compound; case; theory; total germanium spin population [electrons]; total sulfur spin population [electrons]; total silicon spin population [electrons]
zincblende SiGe; S on the Si site, ordered alloy, +1 charge state, S = 1/2, approximately Td symmetry; r2SCAN on HSE06 geometries; 0.69; 0.05; 0.27